Simulation summary

Ge2SiN4 (space group Imma), -1% biaxial strain in the (001) plane | DFT (PBE) | conduction-band effective mass 0.40 m0
marcasite-type FeSe2 (space group Pnnm), +1.2% uniaxial strain along [010] | PET-OMat-S (machine-learned potential) | total energy per atom referenced to zero strain 1.883 meV/atom | uniaxial normal stress (compression negative) 2.995 GPa
ordered WSe0.5Te1.5 (space group P3m1, trigonal), -1.6% isotropic strain within the (0001) plane | rev-vdW-DF2 | ε_zz (z normal to the (0001) plane) 0.793 %
Cd2SeTe (space group R3m) | DFT (PBEsol) | relative energy vs. the R-3m polymorph -103.6 meV/atom
AlCo (space group R-3m, rhombohedral) | DFT (r2SCAN) | net magnetic moment μ 0.52 μB/atom
SnMoO5 (space group Amm2, orthorhombic) | DFT (PBEsol) | distance from tin to the furthest atom in its first coordination sphere 2.192 angstrom
Si3P4 (space group P63/m), at 2 GPa | DFT (PBE) | lattice parameter along the a axis 9.697 angstrom | c-axis lattice parameter 3.650 angstrom | crystal density 2.325 g/cm^3 | mean NN distance 2.238 angstrom | shortest Si nearest-neighbour distance 2.237 angstrom | distance from silicon to the furthest atom in its first coordination sphere 2.245 angstrom
Nb3B4 (space group Immm, orthorhombic), -1% isotropic strain within the (001) plane | DFT (r2SCAN) | N(E) within ~0.2 eV of E_F 0.279 states/eV per atom
HfNbTi2O8 (space group Pmmm, orthorhombic), +2% isotropic strain within the (100) plane | MACE-MPA-0 (machine-learned potential) | cell volume per atom 12.0 Å³/atom
MoRh (space group R-3m), +2% biaxial strain in the (0001) plane | PET-OMAD-S (machine-learned potential) | total energy per atom referenced to zero strain 16.66 meV/atom | mean in-plane stress (negative in compression) 9.100 GPa
SnSi2 (space group I-4m2, tetragonal) | GFN1-xTB (tight binding) | frequency of the lowest Γ-point optical mode (negative values denote imaginary frequencies) 37.41 cm-1
WN2 (space group P-6m2, hexagonal), uniaxially strained by +2% along [1-100], zero transverse strain | SevenNet-0 (machine-learned potential) | total energy per atom referenced to zero strain 5.222 meV/atom | uniaxial normal stress (compression negative) 8.620 GPa